amorphous SiO2 with 4.1 OH per 100 Å² of surface, reaction [C7H17NO2Si]H* + Ru(EtCp)2 → [C7H17NO2Si]Ru(EtCp)* + EtCpH (Ru(EtCp)2 = bis(ethylcyclopentadienyl)ruthenium) at a full inhibitor layer of (3-aminopropyl)triethoxysilane (bound by APTES + H* → SiC7H18NO2* + C2H6O; 1.4 per nm²), less one molecule per cell,, 1.45 nm² cell, gas at 10 Pa by transition-state theory on optB88-vdW//r²SCAN+rVV10 (remark: not checked against measurements; an unconfirmed saddle; one patch of a glass that a learned potential made; other bonds change too; the product can fall back, so it assumes a further step that takes 1 s; the separated products may be too high; the slab has a lower form; with estimated vibrations) → log10(net TOF / s⁻¹) at 150 °C, without competing reactions -23.5, log10(net TOF / s⁻¹) at 250 °C, without competing reactions -18.4, log10(net TOF / s⁻¹) at 350 °C, without competing reactions -17.1
amorphous HfO2 with 6.7 OH per 100 Å² of surface, reaction MoCl5 → MoCl4* + Cl* at a full inhibitor layer of bis(dimethylamino)dimethylsilane (bound by SiMe2(NMe2)2 + H* → SiC4H12N* + C2H7N; 1.7 per nm²), 1.19 nm² cell, gas at 10 Pa by transition-state theory on r²SCAN+rVV10 (remark: not checked against measurements; a higher saddle may lie on the way; a surface atom is drawn up, over an unknown barrier; an unconfirmed saddle; one patch of a glass that a learned potential made; the product can fall back, so it assumes a further step that takes 1 s; with estimated vibrations) → log10(net TOF / s⁻¹) at 250 °C, without competing reactions 2.1, log10(net TOF / s⁻¹) at 400 °C, without competing reactions 1.1, log10(net TOF / s⁻¹) at 550 °C, without competing reactions -1.2
amorphous Si3N4 film surface with NH2 and NH site densities of 4.3 and 4.3 nm⁻², respectively, reaction N-H* + MoO2Br2 → N-MoO2Br* + HBr at a full inhibitor layer of acetylacetone (enol) (bound by Hacac + NH2* → C5H7O2* + NH3; 3.4 per nm²), 1.16 nm² cell, gas at 10 Pa by transition-state theory on r²SCAN+rVV10 (remark: not checked against measurements; a higher saddle may lie on the way; an unconfirmed saddle; its edge-sharing tetrahedra may be unusually reactive; one patch of a glass that a learned potential made; other bonds change too; the separated products may be too high; the slab has a lower form; with estimated vibrations) → log10(net TOF / s⁻¹) at 250 °C, without competing reactions -14.0, log10(net TOF / s⁻¹) at 400 °C, without competing reactions -10.9, log10(net TOF / s⁻¹) at 550 °C, without competing reactions -8.9
bare W(110) slab, reaction Ru(EtCp)2 → C14H17Ru* + H* (by C-H scission; Ru(EtCp)2 = bis(ethylcyclopentadienyl)ruthenium) at a full inhibitor layer of butylphosphonic acid (bound by BuPO3H2 → PC4H10O3* + ½ H2; 5.4 per nm²), less one molecule per cell,, 1.48 nm² cell, gas at 10 Pa by transition-state theory on optB88-vdW//r²SCAN+rVV10 (remark: not checked against measurements; an unconfirmed saddle; assumes that the H is carried off; the reference layer relaxed to a lower form; with estimated vibrations) → log10(net TOF / s⁻¹) at 150 °C, without competing reactions -15.0, log10(net TOF / s⁻¹) at 250 °C, without competing reactions -12.5, log10(net TOF / s⁻¹) at 350 °C, without competing reactions -10.7